Compound; Space group; System; Functional; Density of electronic states g(E) within roughly 0.4 eV on either side of the Fermi level [states/eV per atom]
SrRhAs; P63/mmc, #194; Y_Sr defect, 1 in 8; DFT-PBEsol; 0.748
Sc4CuSeS2; P2/m, #10; -; N12; 0.588